DFT results

Within ωB97M-V//ωB97X-D3(BJ), gaseous GeCl2(CO) (name: carbonyldichlorogermanium) is found to have an energy change of the cation on relaxation from the neutral geometry of -0.57 eV and an E(anion//anion) − E(anion//neutral) of -0.77 eV.

Within ωB97M-V//ωB97X-D3(BJ), gaseous SiH3(OiPr) (name: isopropoxysilane) is found to have an energy change of the cation on relaxation from the neutral geometry of -0.50 eV.

gaseous BaCl (name: barium monochloride) was studied in ωB97M-V//ωB97X-D3(BJ), where its energy change of the cation on relaxation from the neutral geometry equals 0.00 eV and its E(anion//anion) − E(anion//neutral) equals -0.07 eV.

Within ωB97M-V//ωB97X-D3(BJ), gaseous SbH2Me (name: dihydrido(methyl)antimony) is found to have an energy change of the cation on relaxation from the neutral geometry of -0.52 eV.

Within ωB97M-V//ωB97X-D3(BJ), gaseous IrCl3(OH) (name: trichloro(hydroxo)iridium) (remark: spin-contaminated) is found to have an energy change of the cation on relaxation from the neutral geometry of -1.29 eV.

Within ωB97M-V//ωB97X-D3(BJ), gaseous Zn(nPr) (name: propylzinc) is found to have an energy change of the cation on relaxation from the neutral geometry of -0.14 eV and an E(anion//anion) − E(anion//neutral) of -0.08 eV.

gaseous LaH(vinyl)2 (name: hydridodivinyllanthanum) was studied in ωB97M-V//ωB97X-D3(BJ), where its ΔE for cation relaxation from the neutral equilibrium structure to a rearranged structure equals -3.60 eV and its E(anion//anion) − E(anion//neutral) equals -0.09 eV.

gaseous MoO2Cl2(OMe2) (name: dichloro(dimethyl ether)dioxomolybdenum) was studied in ωB97M-V//ωB97X-D3(BJ), where its change in cation energy upon optimization from the neutral structure to loosely bound fragments equals -1.05 eV and its energy change of the anion on relaxation from the neutral geometry (anion consists of weakly bound fragments) equals -0.99 eV.

Within ωB97M-V//ωB97X-D3(BJ), gaseous In(O)H (name: hydridooxoindium) is found to have an energy change of the cation on relaxation from the neutral geometry of -0.23 eV.

Within ωB97M-V//ωB97X-D3(BJ), gaseous SOF3 (name: trifluorooxosulfur) is found to have an energy change of the cation on relaxation from the neutral geometry of -3.03 eV and an E(anion//anion) − E(anion//neutral) of -1.56 eV.

Within ωB97M-V//ωB97X-D3(BJ), gaseous SiH3 (name: silyl radical) is found to have an energy change of the cation on relaxation from the neutral geometry of -0.77 eV and an E(anion//anion) − E(anion//neutral) of -0.45 eV.

gaseous SiMe3(tBu) (name: (tert-butyl)trimethylsilane) was studied in ωB97M-V//ωB97X-D3(BJ), where its energy change of the cation on relaxation from the neutral geometry equals -0.99 eV.

Within ωB97M-V//ωB97X-D3(BJ), gaseous GaF3(OMe2) (name: (dimethyl ether)trifluorogallium) is found to have a change in cation energy upon optimization from the neutral structure to loosely bound fragments of -1.43 eV.

gaseous In(NH2)3 (name: triamidoindium) was studied in ωB97M-V//ωB97X-D3(BJ), where its energy change of the cation on relaxation from the neutral geometry equals -0.69 eV.

Within ωB97M-V//ωB97X-D3(BJ), gaseous Te(OH)(OEt) (name: ethoxo(hydroxo)tellurium) is found to have an energy change of the cation on relaxation from the neutral geometry of -0.33 eV.

gaseous MoF5Cl (name: chloropentafluoromolybdenum) was studied in ωB97M-V//ωB97X-D3(BJ), where its energy change of the cation on relaxation from the neutral geometry equals -1.38 eV and its E(anion//anion) − E(anion//neutral) equals -0.42 eV.

gaseous Sb(SiMe3) (name: (trimethylsilyl)antimony) was studied in ωB97M-V//ωB97X-D3(BJ), where its ΔE for cation relaxation from the neutral equilibrium structure to a rearranged structure equals -0.44 eV and its E(anion//anion) − E(anion//neutral) equals -0.11 eV.

gaseous Ph (name: phenyl radical) was studied in ωB97M-V//ωB97X-D3(BJ), where its energy change of the cation on relaxation from the neutral geometry equals -0.87 eV and its E(anion//anion) − E(anion//neutral) equals -0.39 eV.

gaseous TaH5 (name: tantalum pentahydride) was studied in ωB97M-V//ωB97X-D3(BJ), where its ΔE for cation relaxation from the neutral equilibrium structure to a rearranged structure equals -2.75 eV and its E(anion//anion) − E(anion//neutral) equals -0.13 eV.

gaseous WEtCl5 (name: pentachloro(ethyl)tungsten) was studied in ωB97M-V//ωB97X-D3(BJ), where its ΔE for cation relaxation from the neutral equilibrium structure to a rearranged structure equals -2.83 eV and its E(anion//anion) − E(anion//neutral) equals -0.29 eV.

Within ωB97M-V//ωB97X-D3(BJ), gaseous NbI (name: niobium monoiodide) is found to have an energy change of the cation on relaxation from the neutral geometry of -0.05 eV.

Within ωB97M-V//ωB97X-D3(BJ), gaseous AlCl2(NiPr2) (name: dichloro(diisopropylamido)aluminium) is found to have an energy change of the cation on relaxation from the neutral geometry of -0.60 eV.

gaseous V(SH)4 (name: tetrakis(sulfanyl)vanadium) was studied in ωB97M-V//ωB97X-D3(BJ), where its energy change of the cation on relaxation from the neutral geometry equals -0.33 eV and its E(anion//anion) − E(anion//neutral) equals -0.49 eV.

gaseous SeOBr (name: bromooxoselenium) was studied in ωB97M-V//ωB97X-D3(BJ), where its energy change of the cation on relaxation from the neutral geometry equals -0.17 eV.